First-principles data

* Si0.5Ge0.5(100)-(2×1), with one H on each dimer atom, recoil ejection of GeH from the surface, kick 50° from the outward normal at a random open azimuth to the group GeH as a whole, which has 2 Ge-Ge and 1 Ge-Si bonds to the surface and whose Ge lies 1.45 Å below the highest atom, 1.22 nm² cell at 0 K, one trajectory after a recoil of 9.039 eV: r²SCAN molecular dynamics normal kinetic energy of GeH at 18.22 fs 3.19 eV, normal kinetic energy of GeH at 35.04 fs 2.36 eV, normal kinetic energy of GeH at 57.9 fs 1.49 eV, normal kinetic energy of GeH at 86.99 fs 0.94 eV, normal kinetic energy of GeH at 119.75 fs 0.70 eV, normal kinetic energy of GeH at 160.01 fs 0.52 eV